compound  symmetry  method  bulk modulus [GPa]
Ca2Pd6Sb  C2/m  DFT (PBEsol)  113
Mg2GaPN4  Pmn2_1  SevenNet-l3i5 (machine-learned potential)  149
Sc3RuPd2  P4/mmm  PET-OMAD-S (machine-learned potential)  121
V2NiSi2  C2/m  PET-OMat-S (machine-learned potential)  180
Mg2HgZnSe4  I-42m  PET-OMat-S (machine-learned potential)  47
CsK2InF4  Cm  PET-MAD-S 1.6+D3(BJ) (machine-learned potential)  21
Mg5Zn4  I4/mmm  PET-MAD-S 1.6 (machine-learned potential)  51
Hf8NiGe3  P422  MACE-MPA-0 (machine-learned potential)  139
Au2PdSn  I-4m2  DFT (PBEsol)  145
La3CSb  Pm-3m  SOGGA  70
K3Ag3SbAs  R3m  r2SCAN meta-GGA  24
In2SnO5  Cmcm  DFT (PBEsol)  150